Computed values

[GGA-PBEsol] β-Si3N4(0001) with 6.0 NH2/nm² and 6.0 NH/nm², band of the antisymmetric N-H stretch of weakly hydrogen-bonded NH2 bonded to Hf and Si (the higher in wavenumber of 2 such; one mode per cell) at the reacting site before the step N-HfCl(NH2)2* + NH3 → N-Hf(NH2)3* + HCl (earlier: HfCl4 binds at N-H and loses Cl as HCl, then NH3 replaces the grafted group's Cl with NH2, releasing HCl (twice)), 1.5 nm² surface cell (remark: such values missed their lab check in r2SCAN+rVV10): harmonic wavenumber = 3503 cm⁻¹